First-principles data

clean Si(111)-2×2 with adatoms, band of the rock of CH3 bonded to Si (mixed with the wag of SiH2 bonded to C and Si; 2 modes per cell) at the reacting site after the step SiH3CH3(g) → SiH2CH3* + H* (at an adatom and the nearest rest atom (bare Si and bare Si)), 1.5 nm² cell by r2SCAN+rVV10 (remark: the product may have lower forms) => harmonic wavenumber (intensity-weighted mean) 874 cm-1, harmonic wavenumber with D in place of H 680 cm-1